PBE predicts that orthorhombic TiWRu$_{3}$Ni$_{3}$ (Pmm2, orthorhombic) (+4.5% biaxial strain in the (100) plane, other dimensions held) has a DOS within ~0.2 eV of E$_{F}$ of 1.086 states/eV per atom, a strain energy per atom of 73.33 meV per atom and an average in-plane normal stress (+ tensile, − compressive) of 17.99 GPa.
PBE gives tetragonal CoNi$_{2}$GeAl$_{2}$ (P4mm, tetragonal) (-2.4% uniaxial strain along [110]) an a of 2.873 Å, a lattice parameter c of 8.817 Å, a mass per unit volume of 6.913 g/cm3, a mean nearest-neighbour distance of 2.471 Å, a shortest center-to-vertex distance in the Ni coordination polyhedron of 2.479 Å and a maximum distance from Ni to its first-shell neighbors of 2.973 Å.